* AuLuSi (P-6m2, no. 187): r²SCAN volumetric mass density 11.57 g/cm^3, decomposition energy ΔEd (compound minus competing phases) -20 meV/atom, cohesive energy (E_coh) 4.94 eV per atom, N(EF) 0.15 per eV per atom
* Al₂Y₃ (P4/mbm, no. 127): GGA-PBEsol volumetric mass density 4.17 g/cm^3, N(EF) 1.20 per eV per atom; vs measured: Al2Y3 (phase not stated): density = 4.101 g/cm³ (X-ray density)
* Tl2Te3 (Pnma): r²SCAN volumetric mass density 7.27 g/cm^3, cohesive energy (E_coh) 2.42 eV per atom; vs measured: Tl2Te3 (monoclinic, Cc): density = 7.988 g/cm³ (X-ray density, X-ray diffraction)
* Pd₃La (I4/mmm, no. 139): r²SCAN volumetric mass density 10.08 g/cm^3, cohesive energy (E_coh) 4.76 eV per atom, N(EF) 0.66 per eV per atom